Formula & Space group & Functional & Result \\
\hline
PdSe2 & C2/c & rVV10 & isotropic aggregate VS 1.972 km/s; elastic Debye temperature θD 235.4 K \\
V2Ru & I4/mmm & HSE & calculated band gap Eg 0.00 eV \\